Calculated properties

crystal; space group; system; method; remark; result
α-tungsten carbide; -; -; HSEsol; -; density of states within about 0.4 eV of the Fermi energy 0.100 states/eV per atom
Pb₁₁SnAu₂Ni₆; Pm; -; HSE; -; theoretical VBM–CBM gap 0.00 eV
Ir₃Ge; I4/mcm; Ru incorporated on the Ir sublattice (12-fold site), dopant: Ru, 4.17%; r²SCAN; -; "unit cell dimension a 5.275 Å; c-axis lattice parameter 8.198 Å; doped-site bond distance d_avg, averaged over the 12 nearest neighbours 2.745 Å; lattice volume change on a per-atom basis -0.091 %"
ordered GaP₀.₅As₀.₅; -; (010)-cut slab, ~14 Å thick ({11-20} of the parent hexagonal lattice), outermost As replaced by N; HSE; -; theoretical VBM–CBM gap 0.85 eV
D024 TiPt3; P63/mmc; Ge substituting for Ti (site 2 of 2), 1 in 12; MS2; -; density of states within about 0.4 eV of the Fermi energy 0.510 states/eV per atom
Ce₂N₂Se; P3̄m1; (101̄1) slab, film thickness 15.1 Å; r²SCAN; -; conduction band minimum below the vacuum level 1.69 eV
BaZnOS; P3m1; N substituting for O, 1 in 9; vdW-DF-C09; doubtful: it includes the strain energy of another functional's geometry; energy of substitution 5.02 eV
Al₃GaN₃P; Cm; neutral N vacancy (site 6 of 6), 32-atom cell, μ_i = μ_i(pure element); MACE-MPA-0+D3(BJ) (machine-learned potential); -; formation enthalpy 4.93 eV